First-principles data

Task: estimate the r2SCAN meta-GGA result for monoclinic nickel iron selenide (NiFe2Se4) [C2/m] (remark: doubtful).
Answer: volume 17.8 Å3/atom

Q: What does MACE-MPA-0 (machine-learned potential) give for cubic intermetallic WRhNi4 [F-43m]?
A: The volume is 12.0 Å3/atom.

Task: estimate the HSE06 hybrid DFT result for orthorhombic Cs2 Se1 Te2 [Cmc21].
Answer: volume 46.8 Å3/atom

Q: What does r2SCAN+rVV10 give for rhombohedral strontium tin sulfide (SrSnS3) [R-3]?
A: The volume is 25.7 Å3/atom.